Calculated properties

Zn6HfO8 in Fm-3m by DFT-PBEsol => electron band mass 0.21 mₑ